{"compound": "SiHF₃* → SiF₃* + H* on Si/Ti-terminated Ti₅Si₃(0001)", "method": "RPBE//rev-vdW-DF2", "remark": "its magnetic state may differ from rev-vdW-DF2's; the program warned about an electronic state; the barrier may be too low, as DFT didn't follow the whole path; it probably has a faster way to split", "energy of the activated complex relative to the reactant in the gas phase [eV]": -0.75}
{"compound": "the reaction SiCl3CH3* → SiCl2CH3* + Cl* on Si-terminated MnP-type RhSi(011) (axes b < a < c)", "method": "RPBE//rev-vdW-DF2", "energy of the activated complex relative to the reactant in the gas phase [eV]": 1.49}
{"compound": "the reaction Al(CH3)3* → Al(CH3)2* + CH3* on Al/Ni-terminated NiAl(110) precovered with 22.4 Ni per nm²", "system": "0.94 nm² cell", "method": "rev-vdW-DF2", "remark": "this method missed its lab check on clean surfaces' barriers; the surface itself rearranges", "energy of the activated complex relative to the reactant in the gas phase [eV]": -2.12, "difference in gas-referenced transition-state energy between the covered and clean surfaces (covered − clean) [eV]": -1.33}
{"compound": "MoO₂Br₂* → MoOBr₂* + O* on Mo(110) precovered with 6.2 O/nm²", "system": "supercell area of 1.12 nm²", "method": "r2SCAN+rVV10//rev-vdW-DF2", "remark": "the same calculation in rev-vdW-DF2 missed its lab check on clean surfaces' barriers; the layer rearranges into a higher form than its reference, and a lower one may exist", "energy of the activated complex relative to the reactant in the gas phase [eV]": -4.21, "difference in gas-referenced transition-state energy between the covered and clean surfaces (covered − clean) [eV]": 1.50}